Calculated properties

According to PBEsol, the La-Ti-Cu-Ga compound LaTiCu₂Ga (I4̄m2) has a bulk modulus of 96 GPa.
According to MACE-MPA-0+D3(BJ) (machine-learned potential), Ga₂N₅PSi₂Sr₂ (P1) has a bulk modulus of 107 GPa.
At the rVV10 level, Sr2MgI6 (C2/m) shows a bulk modulus of 15 GPa.
According to PET-OMAD-S (machine-learned potential), scandium aluminate (P2₁/m) has a bulk modulus of 150 GPa. Experiment gives ScAlO3 (orthorhombic perovskite, Pnma) a bulk modulus of 232 GPa (298 K).
At the PET-OMat-S (machine-learned potential) level, the Ti-Nb-Bi compound Ti₂NbBi (P4/mmm) shows a bulk modulus of 111 GPa.
At the vdW-DF-cx level, indium strontium fluoride (In₂SrF₄) (I4/mmm) shows a bulk modulus of 29 GPa.
According to PBEsol, potassium calcium tin sulfide (K₂CaSn₂S₄) (C2/m) has a bulk modulus of 20 GPa.
At the rVV10 level, SnGeSeTe (Pmc21) shows a bulk modulus of 26 GPa.
At the rigid-ion Morse (force field) level, GeMg₄O₈Si (F4̄3m) shows a bulk modulus of 174 GPa.
At the SevenNet-l3i5 (machine-learned potential) level, MgCdZn3O5 (Imm2) shows a bulk modulus of 121 GPa.
According to PET-OMat-S (machine-learned potential), FeLuNO (P4/mmm) has a bulk modulus of 157 GPa.
At the PBEsol level, Ga4NP2Bi (Pmm2) shows a bulk modulus of 61 GPa.
According to r2SCAN+rVV10, GeIn₂S₅Sn (R3m) has a bulk modulus of 35 GPa.
According to PBEsol, MgZn2SSeTe (P1) has a bulk modulus of 56 GPa.
At the PBEsol level, the Nb-Mo-Ir compound NbMo₂Ir (Ama2) shows a bulk modulus of 280 GPa.
At the PET-MAD-S 1.6 (machine-learned potential) level, ordered Ge₀.₇Si₀.₃ (Imm2) shows a bulk modulus of 72 GPa.